- Si solute at the Σ9(114)[1-10] STGB in fcc Ir, substituting on the most open Ir site, one solute atom per 1.25 nm²: r2SCAN (remark: this method missed its lab check) solute binding energy relative to a substitutional site in bulk Ir, negative if bound -0.27 eV
- copper at the coincidence-lattice interface of iridium (111) with the titanium-terminated (111) face of TiN, substituting on the most open Ir site, one solute atom per 1.02 nm², matched at 16:13 surface cells, rotated by 13.9°, TiN strained by 0.8% and 0.8%: r2SCAN (remark: not checked against measurements; an idealized interface, with no sites tried inside the TiN) solute binding energy relative to a substitutional site in bulk Ir, negative if bound 0.08 eV